DFT results

1. ordered Ga0.6Al0.4Sb in R3m, at p = 1.5 GPa: PET-OMat-S (machine-learned potential) average volume per atom 29 Å3/atom
2. AlInCdO4 in Imma, under biaxial strain of -2.4% in the (001) plane: PET-OMat-S (machine-learned potential) average volume per atom 12 Å3/atom
3. ordered BaZr0.5Ti0.5O3 in P4/mmm, ε_[110] = +1.5%, uniaxial: rigid-ion Morse (force field) average volume per atom 14 Å3/atom
4. chalcopyrite SnZnP2 in I-42d: SevenNet-0 (machine-learned potential) average volume per atom 23 Å3/atom
5. NbLuC2 in R-3m: MACE-MPA-0 (machine-learned potential) average volume per atom 13 Å3/atom
6. PbCuLa in P63/mmc: DFT-PBEsol average volume per atom 25 Å3/atom
7. ordered AlP0.25As0.5Sb0.25 in Cm: PET-OMAD-S (machine-learned potential) average volume per atom 24 Å3/atom
8. MgSnO2 in P4/nmm: DFT (LDA) average volume per atom 17 Å3/atom